Simulation summary

the third transition state in the aqueous cleavage of the Si-N bond of Si(NH2)3-NHBH2 (a cluster model of SiBN) by H3PO4, 3 further explicit waters, etchant at 1 mol/L, associative path; at this point: Si-N breaks by ωB97M-V/SMD//B3LYP-D4 → WBI(Si–N_leaving) 0.18, q_IAO(central Si) 1.81 e, intrinsic atomic orbital (IAO) charge of the departing nitrogen -0.80 e
Si40O70 model of amorphous SiOₓ with x = 1.75, reaction Si-Si + H2O → Si-OH + H-Si of one molecule with one Si-Si bond, at one 2.29 Å bond picked for a low transition state and as typical, with the attacked Si bonded to 3 O and 1 Si, and the leaving Si to 3 O and 1 Si at angles of 100°, 109° and 120° to the bond, at the transition state by r²SCAN+rVV10 (remark: the glass is a bond-switching model; other bonds change too) → ν_imag (rest of the glass frozen) 1087 cm-1, internuclear distance r(Si–Si), attacked atom to leaving atom 2.56 Å, separation between the Si under attack and the incoming molecule's O 1.93 Å, distance of the transferred hydrogen atom from the molecule's oxygen atom 1.28 Å, distance between the leaving-group silicon and the transferring hydrogen 1.75 Å
Si3Ge (P-4m2) with As on 3.12% of the Ge sites (3.8×10²⁰ cm⁻³), ordered alloy, periodic array of neutral dopants, at the undoped r2SCAN lattice, no spin-orbit coupling by LAK on r²SCAN geometries (remark: not checked against measurements) → electron–dopant coupling strength (RMS matrix element × cell volume, Δk = 0.57 Å⁻¹, 0.21 eV from the CB edge) 31 eV Å³
W/o-Hf0.5Zr0.5O2/W stack in short circuit ((001)-oriented Pca2_1 film, (110)-oriented metal), sharp-interface monodomain model, 10 cation planes, ordered alloy supercell, W (bcc, Im-3m) strained to the film's in-plane cell, cubic fluorite reference for P by PBEsol on r²SCAN+rVV10 geometries (remark: the same calculation in r2SCAN+rVV10 missed its lab check; includes any change in the interface's bonding) → change in electron barrier height on polarisation reversal (pointing away from the electrode minus towards it) -0.33 eV
Ni (nickel) (space group Fm-3m, #225), under uniaxial tension along [110], all other stress components relaxed by RPBE (remark: not checked against measurements) → nominal tensile strain at the stress maximum 8.5 %
unimolecular decomposition of MoOF(g) to MoO(g) and F(g) by PBE0-D3(BJ)//ωB97X-D3(BJ) (remark: not checked against measurements) → bond cleavage energy at 0 K 5.85 eV
W (tungsten) (space group Im-3m, #229), F_i at the pure edge dislocation, b = (1/2)⟨111⟩,, dislocation with b = 1/2⟨111⟩ lying along ⟨112⟩ in the (110) slip plane, defect–image distance 7.7 Å along the line by DFT (PBEsol) → nearest-neighbor distance of F at the dislocation core 2.15 Å, Löwdin Q(F), core site -0.38 e, distance r from the core center, most stable site 1.9 Å, percentage excess in Voronoi volume at its preferred site in the pristine core 7.4 %
Si(111) whose top-layer Si atoms each carry one F, etch step (*Si)3SiF + CF2(g) → (*Si)2SiF-CF2-*Si (CF2 inserting into the Si-Si back bond), 1.15 nm² supercell by RPBE//r²SCAN+rVV10 (remark: not checked against measurements) → reactant adsorption energy before reaction (negative means binding) 0.33 eV, reaction energy from the separated reactants to the product -0.10 eV
methylated amorphous SiO2 with 2.8 Si-CH3/nm² and 1.4 OH/nm² (model of SiOCH), reaction O-H* + MoO2Cl2 → O-MoO2Cl* + HCl at a full inhibitor layer of trimethoxy(propyl)silane (bound by Si(nPr)(OMe)3 + H* → SiC5H13O2* + CH4O; 0.7 per nm²), lateral cell area 1.45 nm², under 10 Pa of gas by transition-state theory on HSE06-D3(BJ)//r²SCAN+rVV10 (remark: not checked against measurements; one patch of a glass that a learned potential made; the slab may have a lower form; with estimated vibrations) → log10 of the net rate per site in s⁻¹ at 250 °C, ignoring competing reactions -5.9, log10 of the net rate per site in s⁻¹ at 400 °C, ignoring competing reactions -4.7, log10 of the net rate per site in s⁻¹ at 550 °C, ignoring competing reactions -3.8
charge-compensated Y/Ga co-doped polar orthorhombic Hf0.5Zr0.5O2 (Pca2_1) with Y on 6.25% and Ga on 6.25% of cation sites and vacancies on 3.12% of O sites, cell and ions relaxed to zero stress, single Hf14Zr14Y2Ga2O62 SQS cell, single-domain state, 1 along the long axis, 3 along P measured from the fluorite phase by DFT (PBEsol) (remark: not checked against measurements) → piezoelectric tensor component d33 -1.3 pm/V, piezoelectric tensor component d31 0.1 pm/V, piezoelectric tensor component d32 -4.0 pm/V, piezoelectric tensor component d15 0.7 pm/V, piezoelectric tensor component d24 10.8 pm/V, d33,f with in-plane substrate clamping, along c -2.67 pm/V
amorphous In-Ga oxide (In:Ga = 1:2), Ga atom (neighbours O at 1.85, 1.90, 1.99 and 2.03 Å; nearest metal Ga at 2.73 Å; 1.8 Å from the defect) at an O vacancy (charge +1; the missing O was bonded to 3 Ga; nearest metals Ga at 1.8 Å, Ga at 2.0 Å, Ga at 2.2 Å, In at 3.3 Å and Ga at 3.4 Å) by HSE06 on r²SCAN geometries (remark: a learned potential made the glass; this form is never the stable one in HSE06) → l = 0 component of the spin population in the atom's PAW augmentation sphere 0.047 electrons, p-projected spin density integrated over the atomic PAW sphere 0.056 electrons, d spin density integrated over the atom's PAW sphere 0.015 electrons
amorphous Ga2O3, O atom (bonded to 3 Ga at 1.87 to 1.95 Å) (the highest in coupling of 3 such), defect-free, quenched sample 1 by LAK on r²SCAN geometries (remark: such values missed their lab check; a learned potential made the glass) → ¹⁷O quadrupolar coupling constant C_Q 6.15 MHz
heavily tellurium-doped Si3Ge (P-4m2) with 12.5% germanium-site substitution (1.5×10²¹ cm⁻³), ordered alloy phase, periodic dopants in the neutral charge state, undoped r2SCAN lattice vectors, spin-orbit effects omitted by HSE06 on r²SCAN geometries (remark: not checked against measurements) → electron–dopant coupling strength (RMS matrix element × cell volume, Δk = 1.14 Å⁻¹, 0.20 eV from the CB edge) 180 eV Å³
clean monoclinic ZrO2(-111) substrate after RuO4 adsorption, coverage 0.75 × 10¹⁴ cm⁻², molecular state by r²SCAN+rVV10 → surface preparation energy (distortion to the adsorption geometry) 0.20 eV, adsorbate strain energy (distortion/interaction analysis) 0.47 eV, interaction energy between the distorted adsorbate and distorted surface -2.00 eV, nonlocal dispersion component of E_ads -0.40 eV, ΔZPVE upon adsorption 0.02 eV, largest harmonic wavenumber of the adsorbed species 956 cm-1
the aqueous cleavage of the Ge-Si bond of Ge(SiH3)F2-SiH3 (a cluster model of SiGe) by water, 3 further explicit waters, in pure water, direct path with no adduct by PBE0-D3(BJ)/SMD//B3LYP-D4 (remark: this method missed its lab check; the change with temperature is unreliable; ωB97M-V's barriers for Ge and SiGe are far above those from measured etch rates) → log10(k_Eyring/s⁻¹) per bond at 80 °C in pure water -11.1, log10(k_Eyring/s⁻¹) per bond at 160 °C in pure water -8.1
bare TiSi2 (C54) (001), reaction Hf(NMe2)4 → Hf(NMe2)3* + NMe2* (Hf(NMe2)4 = tetrakis(dimethylamido)hafnium) at a full inhibitor layer of 3-hexyne (bound by hexyne → C6H9* + H*; 2.6 per nm²), surface cell area 1.57 nm² by r²SCAN+rVV10 (remark: the slab has a lower form) → Bader charge of the reacting Ti atom at the transition state 1.48 e, Bader charge of the reacting Hf atom at the transition state 2.33 e, Bader charge of the reacting N atom at the transition state -1.18 e
gaseous SiCl2(NH2), name: amidodichlorosilicon by ωB97X-D3(BJ) → Hirshfeld atomic charge of Si 0.30 e, Hirshfeld charge on each Cl atom -0.13 e, Hirshfeld charge of the amido ligand -0.04 e, Hirshfeld spin on Si 0.65, Hirshfeld spin population on each Cl atom 0.11, Hirshfeld spin density on the amido ligand 0.13
reaction Al(CH3)2(Cp)* → Al(CH3)2* + (Cp)* on Al-terminated Al3Ta(110) by rev-vdW-DF2 (remark: the barrier may be far too high, as the path may not begin at the reactant's lowest pose) → Al-C bond length in the transition state (breaking bond) 2.43 Å, imaginary frequency of the transition state (magnitude, rigid slab) 54 cm-1, net QTAIM charge on the adsorbate in the transition state -0.88 e, E_ZPE(TS) − E_ZPE(IS) -0.04 eV
amorphous In-Ga-Zn oxide (In:Ga:Zn = 1:1:2), O atom (bonded to 1 In, 1 Ga and 1 Zn at 1.88 to 2.15 Å), defect-free, quenched sample 3 by LAK on r²SCAN geometries (remark: such values missed their lab check; a learned potential made the glass) → ¹⁷O quadrupolar coupling constant C_Q 3.66 MHz
rearranged F-containing amorphous HfO2 after adsorption of 1.7 HF/nm², 1.20 nm² supercell by r²SCAN+rVV10 (remark: a rebuilt layer, which a real surface needn't reach; one patch of a glass that a learned potential made) → initial-state mean Bader charge of the surface hafnium atoms that go on to bond 1 added F 2.72 e, mean net atomic charge (Bader) after modification, surface Hf with 1 added F neighbors 2.77 e, bond distance before modification, averaged over the intact back bonds to the F and O neighbors of surface Hf that goes on to bind 1 added F 2.062 Å, average intact back-bond distance to F and O on the modified surface, for surface Hf coordinated by 1 added F 2.073 Å
gas-phase reaction AlMe2Cl + H2O → AlMe2(OH) + HCl by transition-state theory on r²SCAN-D4//ωB97M-V (remark: not checked against measurements; the saddle lies below the separated products; the reactants first form a complex; the barrier from the reactants' complex may be much higher) → common logarithm of the pseudo-unimolecular rate constant in s⁻¹ at 200 °C with the co-reactant at 100 Pa 3.4, common logarithm of the pseudo-unimolecular rate constant in s⁻¹ at 300 °C with the co-reactant at 100 Pa 3.3, common logarithm of the pseudo-unimolecular rate constant in s⁻¹ at 400 °C with the co-reactant at 100 Pa 3.3
single Y atom on freestanding pristine monolayer 1H-MoSe2, as-landed position, N_sheet = 81 with PBC by HSE06+rVV10 on r²SCAN+rVV10 geometries → highest occupied level relative to vacuum on the atom side -3.98 eV, lowest unoccupied level relative to vacuum on the atom side -3.54 eV
amorphous InGaZnO4 quenched at 3 K/ps, O atom (bonded to 2 In and 2 Ga; 3.10 Å from the defect) at an O vacancy (charge +2; the missing O was bonded to 3 In; nearest metals In at 2.3 Å, In at 2.6 Å, In at 2.7 Å, Ga at 2.8 Å and Ga at 3.1 Å) by DFT (r2SCAN) (remark: such values missed their lab check; a learned potential made the glass) → ¹⁷O quadrupolar coupling constant C_Q -2.01 MHz, electric-field-gradient (EFG) asymmetry η 0.75
amorphous In-Ga-Zn oxide (In:Ga:Zn = 4:1:1), In atom (bonded to 6 O at 2.09 to 2.44 Å), defect-free, quenched sample 2 by DFT (r2SCAN) (remark: such values missed their lab check, which had only other elements; a learned potential made the glass) → ¹¹⁵In nuclear quadrupole coupling constant (C_Q) 213 MHz, electric-field-gradient (EFG) asymmetry η 0.89